Simulation summary

C interstitial at the (112)[1-10] symmetric tilt GB in θ-CuAl2 (areal solute density 1/0.83 nm⁻²) was studied in RPBE (remark: not checked against measurements; the fracture surfaces are metastable), where its Rice-Wang ΔW_sep per solute, no solute migration to a better surface site after cleavage (< 0 embrittling) equals 0.02 eV.
substitutional P on Si sites at the (114)[1-10] symmetric tilt grain boundary of C11b-WSi2 (areal solute density 1/0.82 nm⁻²) was studied in PBEsol (remark: not checked against measurements), where its Rice-Wang strengthening energy per solute atom (positive = strengthening, negative = embrittling), solute in its most stable site on either fracture surface equals -0.76 eV.
Within r2SCAN, Si substituting for Sc at the Al3Sc(111)/N-terminated TiN(111) coincidence interface (Γ = 1/0.87 atoms/nm², 1:4 interface supercell, twisted by 0°, TiN lattice strained -3.4% and -3.4%) (remark: this method missed its lab check; an idealized interface, with no sites tried inside the TiN; the conductor would break within itself first) is found to have a Rice-Wang ΔW_sep per solute, solute retained on the cleaved Al3Sc surface (< 0 embrittling) of -0.19 eV and a segregation-induced change in W_sep per unit area (solute staying on the Al3Sc fracture surface) of -0.04 J/m2.
C at the [001] Σ13 (510) symmetric tilt grain boundary in bcc Mo (areal solute density 1/0.76 nm⁻²) was studied in r2SCAN (remark: only its sign was checked against measurements), where its Rice-Wang ΔW_sep per solute, no solute migration to a better surface site after cleavage (< 0 embrittling) equals -0.12 eV and its ΔW_sep (solute at its as-cleaved surface site) equals -0.03 J/m2.
Within RPBE, F at the Σ5 (210)[001] symmetric tilt grain boundary in fcc Ir (one solute atom per 0.83 nm²) (remark: only its sign in r2SCAN was checked against measurements; a lower, rearranged form isn't counted; the fracture surfaces are metastable) is found to have a Rice-Wang strengthening energy per solute atom (positive = strengthening, negative = embrittling), solute in its most stable site on either fracture surface of -3.34 eV.
Cl on the Si sublattice at the Σ3 (112)[1-10] symmetric tilt GB of CaF2-type CoSi2 (areal solute density 1/1.04 nm⁻²) was studied in r2SCAN (remark: not checked against measurements; the fracture surfaces are metastable), where its Rice-Wang strengthening energy per solute atom (positive = strengthening, negative = embrittling), solute in its most stable site on either fracture surface equals -3.42 eV, its change in work of separation per unit area (solute at its most stable site on either fracture surface) equals -0.53 J/m2 and its solute segregation energy to the free surface of CoSi2, substitutional bulk reference, most favourable site on either fracture surface (negative favours segregation) equals -4.59 eV.
Cr at the coincidence interface of Cu(111) with O-terminated α-Al2O3(0001) (one solute atom per 0.72 nm², matched at 13:4 surface cells, rotated by 13.9°, Al2O3 strained by -4.2% and -4.2%) was studied in PBEsol (remark: the same calculation in r2SCAN missed its lab check; an idealized interface, with no sites tried inside the Al2O3; a lower, rearranged form isn't counted; the conductor would break within itself first; the fracture surfaces are metastable; the bare oxygen-rich face may have a lower form), where its free-surface minus interface segregation energy per solute atom (Rice-Wang, negative = embrittling), with the solute on the Cu fracture surface equals 3.28 eV.
Mn at the Σ19(331)[1-10] STGB in fcc Cu (areal solute density 1/1.11 nm⁻²) was studied in r2SCAN (remark: only its sign was checked against measurements), where its Rice-Wang strengthening energy per solute atom (positive = strengthening, negative = embrittling), solute in its most stable site on either fracture surface equals 0.05 eV and its change in work of separation per unit area (solute at its most stable site on either fracture surface) equals 0.01 J/m2.